First-principles data

| compound | symmetry | system | functional | remark | volume [Å³/atom] |
|---|---|---|---|---|---|
| Ti₀.₆₃₃Zr₀.₃₆₇S₃ | P2₁/m | random solid solution | r2SCAN+rVV10 | - | 19.5 |
| FeSn₀.₅Zr₁.₅ | I4/mcm | random solid solution | DFT-r2SCAN | The cell didn't keep the structure that is given, since it was strained by 8%, so its values are those of a distorted form | 18.9 |